Simulation summary

According to DFT-PBEsol, the (11-20) surface of Y2PtPdBi2 (R3m) (9.4 Å film) has an ionization potential of 3.62 eV.